DFT results

| Crystal | Space group | Theory | Remark | Result | experiment |
|---|---|---|---|---|---|
| chalcopyrite ZnSnP₂ | No. 122 | PBEsol, harmonic, on the crystal relaxed again in that | - | highest Γ-point phonon frequency including LO-TO splitting 350 cm-1 | - |
| cubic SrTiO₃ | - | BLYP | - | highest Γ-point phonon frequency including LO-TO splitting 709 cm-1 | - |
| Co3O4 | Fd-3m | r2SCAN+rVV10 | with HSE06's ε∞ | highest Γ-point phonon frequency including LO-TO splitting 718 cm-1 | - |
| Ti₃GeC₂ | No. 194 | r2SCAN+D4 | the same as without the splitting, since it is a metal in r²SCAN+D4 | highest Γ-point phonon frequency including LO-TO splitting 681 cm-1 | - |
| α-GaN | - | r2SCAN+D3 | - | highest Γ-point phonon frequency including LO-TO splitting 746 cm-1 | zone-centre LO phonon 736 cm⁻¹ (wurtzite, polar optical phonon) |
| Cr2O3 | R-3c | GGA-PBEsol | - | highest Γ-point phonon frequency including LO-TO splitting 667 cm-1 | - |
| rock-salt CoO | No. 225 | PBE0 | - | highest Γ-point phonon frequency including LO-TO splitting 576 cm-1; wavenumber of the LO mode at the zone centre 576 cm-1 | zone-centre LO phonon 552 cm⁻¹ (rock-salt, 298 K, IR reflectance) |
| orthorhombic perovskite NdGaO₃ | - | GGA-PBE | - | highest Γ-point phonon frequency including LO-TO splitting 632 cm-1 | - |
| SrBi₂Nb₂O₉ | No. 36 | r2SCAN, harmonic | - | highest Γ-point phonon frequency including LO-TO splitting 885 cm-1 | - |
| MAX-phase V₂GeC | - | BLYP | the same as without the splitting, since it is a metal in BLYP | highest Γ-point phonon frequency including LO-TO splitting 624 cm-1 | - |
| zinc-blende InP | F-43m | revPBE+D3 | - | highest Γ-point phonon frequency including LO-TO splitting 340 cm-1; wavenumber of the LO mode at the zone centre 340 cm-1 | zone-centre LO phonon 43 meV (300 K) |
| M-type hexaferrite BaFe₁₂O₁₉ | - | r2SCAN+D3 | D3 may have made this false; with HSE06's ε∞ | highest Γ-point phonon frequency including LO-TO splitting 729 cm-1 | - |
| monoclinic CuO | C2/c | r2SCAN+U | with HSE06's ε∞ | highest Γ-point phonon frequency including LO-TO splitting 667 cm-1 | - |
| Nb₂CAs MAX phase | - | rVV10 | the same as without the splitting, since it is a metal in rVV10 | highest Γ-point phonon frequency including LO-TO splitting 581 cm-1 | - |
| anosovite-type Ta₃N₅ | - | revPBE+D3 | - | highest Γ-point phonon frequency including LO-TO splitting 947 cm-1 | - |
| 2H-SnS2 | P-3m1 | DFT-LDA | - | highest Γ-point phonon frequency including LO-TO splitting 351 cm-1 | - |